gas-phase reaction H2O + cyclo[NHSiH2NHSiH2] → NH2SiH2NHSiH2OH, second reactant: a molecular model of a silazane ring of two Si; surface modeled: silicon nitride; transition-state theory with Eckart tunneling on r2SCAN-D4//ωB97X-D3(BJ) (remark: not checked against measurements; a structure keeps a stray imaginary mode); log₁₀[k∞(100 °C)/(cm³ molec⁻¹ s⁻¹)] -19.8; log₁₀[k∞(200 °C)/(cm³ molec⁻¹ s⁻¹)] -18.5; log₁₀[k∞(300 °C)/(cm³ molec⁻¹ s⁻¹)] -17.6; log₁₀[k∞(400 °C)/(cm³ molec⁻¹ s⁻¹)] -16.9
ferroelectric LiTaO3 [R3c], N on O's site; HSE06 (remark: the host's gap is unsure; not checked against measurements); E(1−/4+) - E_VBM 2.26 eV; E_CBM - E(1−/4+) 3.23 eV
H-terminated Si(100)-(2×1), one H per dimer atom, etch step (*Si)2(*SiH)SiH + HF(g) + H2O(g) → (*Si)2(*SiH)SiF + H2(g) + H2O(g) (HF replacing H, with H2O as the proton's relay), 1.18 nm² surface cell; r2SCAN+rVV10 (remark: not checked against measurements); coadsorption energy of the two molecules before reaction (negative = bound) -0.77 eV; ΔEr from isolated reactants to desorbed products -1.02 eV; energy change from the separated reactants to the products as adsorbed, desorption not included -1.42 eV; E_des,total (both gaseous products) 0.39 eV
F_O defect in a-In-Ga-Zn-O with a cation ratio of In:Ga:Zn = 2:3:1, charge -1, as a fluoride ion, with two electrons trapped near it, with F bonded to Ga at 1.90 Å, Zn at 2.20 Å, In at 2.22 Å; r2SCAN (remark: a learned potential made the glass); highest local vibrational mode frequency of the defect (harmonic, frozen host) 470 cm⁻¹; net charge on that F (Bader partitioning) -0.80 e
amorphous oxide with a metal composition of In:Ga:Zn = 1:2:1, O atom (neighbours Ga at 1.85 Å (which has 3 O), Ga at 1.86 Å (4 O), Zn at 1.99 Å (4 O); 2.88 Å from the defect) at an O vacancy (charge +1; the missing O was bonded to 1 In, 2 Ga and 1 Zn; nearest metals Ga at 1.8 Å, In at 2.4 Å, Ga at 2.4 Å, Zn at 2.4 Å and Ga at 3.5 Å); HSE06 on r2SCAN geometries (remark: a learned potential made the glass; this form is never the stable one in HSE06); site-projected s spin magnetisation (PAW sphere) 0.006 electrons; p component of the local spin magnetization in the PAW sphere 0.063 electrons
Cu2O(100) with 5.6 bridging OH/nm² (model of native copper oxide), reaction [C4H9O3P]H* + Ru(EtCp)2 → [C4H9O3P]Ru(EtCp)* + EtCpH (Ru(EtCp)2 = bis(ethylcyclopentadienyl)ruthenium) at a full inhibitor layer of butylphosphonic acid (bound by BuPO3H2 + OH* → PC4H10O3* + H2O; 5.6 per nm²), cell footprint 1.43 nm², gas pressure set to 10 Pa; transition-state theory on optB88-vdW//r2SCAN+rVV10 (remark: not checked against measurements; a surface atom is drawn up, over an unknown barrier; crowded by its periodic images; from a constrained structure, not a true saddle; with estimated vibrations); kB T² d ln k/dT for the reaction from the adsorbed state at 250 °C 8.25 eV; base-10 logarithm of the unimolecular rate constant from the adsorbed state in s⁻¹ at 250 °C -65.5
the gas-phase reaction Ru(CO)4(NH3) → Ru(CO)3(NH3) + CO; PBE0-D3(BJ) (remark: this method missed its lab check); enthalpy of bond dissociation at 298 K 123.9 kJ/mol; ΔS_rxn at 298 K and 1 bar 162 J/(mol K)
clean TiN(100) surface, reaction MoOF4 → MoOF4* (between the inhibitors) at a full inhibitor layer of butanethiol (bound by BuSH → C4H9S* + ½ H2; 5.6 per nm²), less one molecule per cell,, 1.78 nm² supercell; optB88-vdW//r2SCAN+rVV10 (remark: not checked against measurements; the adsorbed precursor is ionized, so this holds only at about one per cell; the reference layer relaxed to a lower form; the top may be a constrained point on the way into the layer); activation barrier relative to the adsorbed state 0.47 eV
an isolated pair of neutral In and Ba atoms, lowest electronic state found, spin-unrestricted; scalar-relativistic r2SCAN; total spin squared ⟨S²⟩ at an interatomic distance of 2.4 Å 3.76; total spin squared ⟨S²⟩ at an interatomic distance of 2.6 Å 3.76; total spin squared ⟨S²⟩ at an interatomic distance of 2.8 Å 3.76
(31-41) twin boundary in hexagonal close-packed osmium; PBEsol + Landauer transport (remark: the same calculation in r2SCAN missed its lab check); RA product 1.52 fΩ m²; mean electron reflection probability 64.6 %; Landauer conductance per unit area 0.4241 ×10¹⁵ S/m²
amorphous InGaZnO4 of low density (4.75 g/cm³), In atom (bonded to 5 O; to 4 O without the defect; 3.06 Å from the defect) at interstitial H (charge +1; as a hydroxyl; nearest metals Zn at 2.6 Å, Zn at 2.6 Å and In at 3.1 Å); r2SCAN (remark: not checked against measurements; a learned potential made the glass; without the cell's charged background, about 0.2 eV higher per unit of positive charge; with the core hole its sign may differ); In 1s XPS binding energy shift (initial-state approximation) referenced to the mean of all In sites in the defect-free film 0.22 eV; ΔEB(In 1s, initial state) with respect to the same site in the defect-free cell 0.36 eV
polar orthorhombic (Pca21) ZrO2 with Al on 12.5% of the cation sites, Ti on 6.25% of the cation sites and compensating vacancies on 3.12% of the O sites, stress-free, one quasi-random Zr26Al4Ti2O62 cell, single domain, axis 1 the long one and 3 along the polarization as counted from fluorite; PBEsol (remark: not checked against measurements); stiffness matrix element C44 63 GPa; stiffness matrix element C55 44 GPa; stiffness matrix element C66 72 GPa
amorphous oxide with a metal composition of In:Ga:Zn = 1:3:2, O atom (bonded to 1 In, 1 Ga and 1 Zn; 2.19 Å from the defect) at interstitial H (charge +1; as a hydroxyl; nearest metals Ga at 2.3 Å, Zn at 2.7 Å, In at 2.7 Å, Ga at 2.9 Å and In at 2.9 Å); HSE06 on r2SCAN geometries (remark: such values missed their lab check; a learned potential made the glass); C_Q (e²qQ/h) of ¹⁷O 5.11 MHz
strained Si0.75Ge0.25(001)-(2×1):H, lattice-matched in plane to Si (−1.0%), with the reaction site excluded from the H coverage, reaction SiH2Cl2(g) → SiH2Cl* + Cl* (dissociative adsorption) at the two atoms of one dimer (bare Ge and bare Ge), 2.36 nm² surface cell; rev-vdW-DF2//r2SCAN+rVV10 (remark: not checked against measurements; one random arrangement of the alloy); ΔE_ads before reaction (negative if bound) -0.39 eV; reaction energy from separated reactants to product -1.38 eV
F-covered W(110) (0.9 F atoms per nm² on the terrace), etch step *WF4 + *F → WF5(g) (the W is an adatom, and takes F from the terrace), 1.13 nm² surface cell; RPBE//r2SCAN+rVV10 (remark: not checked against measurements; a higher saddle may lie on the way; the open-shell product is less sure); effective barrier including desorption, defined as the largest rise from any state to a later state 2.95 eV
BCl2 adsorbed on Mo(110); rev-vdW-DF2 (remark: some starts fell apart, so it may be short-lived); q_Bader(ads) -0.86 e; work-function difference between the surface with and without the adsorbate, one adsorbate per 1.12 nm² -0.10 eV; highest harmonic vibrational frequency of the adsorbate 632 cm⁻¹